First-principles data

Task: estimate the DFT (LDA) result for Sr2ZnTe2F2 (space group P-4m2) (remark: without LO-TO splitting).
Answer: highest-frequency Γ mode without LO–TO splitting 291 cm-1